| compound | system | functional | remark | result |
|---|---|---|---|---|
| the reaction cyclo[C(CHCH3)CHCH(O)CHCH]* → cyclo[C(CCH3)CHCH(O)CHCH]* + H* on Ru(10-11) | - | optB88-vdW//rev-vdW-DF2 | not checked against measurements | reaction energy (each species adsorbed separately) -0.13 eV |
| a-SiO2 with an OH site density of 4.1 sites/nm² | reaction [C4H9O3P]H* + Hf(NMe2)4 → [C4H9O3P]Hf(NMe2)3* + HNMe2 (Hf(NMe2)4 = tetrakis(dimethylamido)hafnium) at a full inhibitor layer of butylphosphonic acid (bound by BuPO3H2 + OH* → PC4H10O3* + H2O; 3.4 per nm²), lateral cell area: 1.45 nm² | optB88-vdW//r2SCAN+rVV10 | not checked against measurements; a chelated product may be lower; one patch of a glass that a learned potential made; the slab has a lower form | reaction energy (from the separated reactants to the adsorbed products) -2.76 eV; reaction energy (from the separated reactants to the separated products) -2.09 eV |
| SiHF(ads) → SiF(ads) + H(ads) on Si-terminated C54-phase TiSi2(111) | - | r2SCAN+rVV10//rev-vdW-DF2 | not checked against measurements | reaction energy (each species adsorbed separately) 0.19 eV |
| bare (110) face of molybdenum | reaction [O]* + Ru(tmm)(CO)3 → [O]Ru(tmm)(CO)2* + CO (Ru(tmm)(CO)3 = tricarbonyl(trimethylenemethane)ruthenium) at a full inhibitor layer of acetic acid (bound by AcOH → C2H3O* + O* + ½ H2; 3.9 per nm²), less one molecule per cell,, lateral cell area: 1.54 nm² | r2SCAN+rVV10 | not checked against measurements | reaction energy (from the separated reactants to the adsorbed products) -1.18 eV; reaction energy (from the separated reactants to the separated products) 0.54 eV |
| CH3N(CH2)CHCHN(CH3)CH3* → CH3N(CH2)CHCHN(CH2)CH3* + H* step on the Ni-terminated δ-Ni2Si(100) slab (axes b < a < c) | - | r2SCAN+rVV10//rev-vdW-DF2 | not checked against measurements | reaction energy (each species adsorbed separately) 0.00 eV |
| cleavage of chlorine from surface-bound SiClCH3, with SiCH3 and Cl both staying adsorbed, on NiSi2(111) terminated by silicon | - | rev-vdW-DF2 | not checked against measurements | reaction energy (each species adsorbed separately) -0.25 eV |
| HF(a) → F(a) + H(a) dissociation step on the Ir(111) facet | - | optB88-vdW//rev-vdW-DF2 | not checked against measurements | reaction energy (each species adsorbed separately) -0.11 eV |
| (111)-oriented silicon in which every top surface atom carries one H atom | etch step (*Si)SiI3 → *SiI + SiI2(g) (SiI2 leaving), periodic slab with a lateral area of 1.15 nm² | HSE06-D3(BJ)//r2SCAN+rVV10 with a CCSD(T) cluster correction | r2SCAN+rVV10 missed its lab check on desorption | reaction energy (to the separated products) 1.69 eV |
| H-transfer step from adsorbed CH2CNH to the Rh(111) surface, CH2CNH* → CHCNH* + H* | - | optB88-vdW//rev-vdW-DF2 | not checked against measurements | reaction energy (each species adsorbed separately) 0.22 eV |
| a-HfO2 with an OH site density of 6.7 sites/nm² | reaction Hf(NMe2)4 → HfC8H24N4(H)* (in which the surface's O-H bond parts, with what it took from the surface in brackets; Hf(NMe2)4 = tetrakis(dimethylamido)hafnium) at a full inhibitor layer of CF3COOH (bound by CF3COOH + OH* → C2O2F3* + H2O; 4.2 per nm²), lateral cell area: 1.19 nm² | r2SCAN+rVV10 | not checked against measurements; a product has no bond to the surface, and might desorb; one patch of a glass that a learned potential made | reaction energy (from the separated reactants to the adsorbed products) -1.18 eV |
| H-transfer step from adsorbed CH2C(CH2)O to the Cu(111) surface, CH2C(CH2)O* → CH2C(CH)O* + H* | - | rev-vdW-DF2 | not checked against measurements | reaction energy (each species adsorbed separately) 1.06 eV |
| Cl-terminated Si0.5Ge0.5(100)-(2×1) (one Cl per dimer atom) | reaction Cl* + AsH3 → AsH2* + HCl, lateral cell area: 1.22 nm² | HSE06-D3(BJ)//r2SCAN+rVV10 | not checked against measurements; one random arrangement of the alloy | reaction energy (from the separated reactants to the adsorbed products) 0.10 eV; reaction energy (from the separated reactants to the separated products) 0.12 eV; desorption energy of the gaseous product 0.01 eV |